Computed values

CuBe2GaTe4 (I-42m), H(i) by r²SCAN+rVV10, against HSE06's band edges => donor ionisation energy (EC − ED) 1.08 eV, acceptor ionization energy ΔEA from the valence band edge 0.52 eV, min(ET − EV, EC − ET) for the deepest defect level 0.52 eV, defect formation energy of interstitial hydrogen in the +1 charge state for EF at the top of the valence band 1.54 eV
CaWN2 (P63/mmc) by r²SCAN+rVV10 => volume per atom 11 A^3/atom
PbS (P63/mmc) by HSE06 => computed smallest direct band-gap energy Eg,dir 0.58 eV; vs expt.: PbS (rocksalt, Fm-3m): smallest direct gap = 0.41 eV (300 K)
KLiIn2S4 (I-42m), face: (0 0 1) by r²SCAN+rVV10, with faces that a learned potential relaxed and DFT didn't => formation energy of a 5 nm nanoparticle from MLIP-relaxed slabs (no DFT relaxation) -0.944 eV atom⁻¹
Y3O3SeCl (R-3m), (0001) surface by r²SCAN+rVV10 => surface energy 0.1 J m⁻²
ScWO4Cl (P4/nmm) by r²SCAN => modulus of elasticity in shear 20 GPa, Young modulus 53 GPa
NiB (Pnma), (001) surface, no spin by r²SCAN => work function φ 4.8 eV
Sr7Ir4O15 (R32) by r²SCAN => volume per atom 14 A^3/atom